Computed values

formula, symmetry, functional, remark, energy relative to the composition-weighted average of TlInSe₂ and TlAlSe₂ in their I4/mcm forms [meV per atom]
InAlTl₂Se₄, I4̄2m, LDA (VWN), doubtful: it includes the strain energy of another functional's geometry, 3.151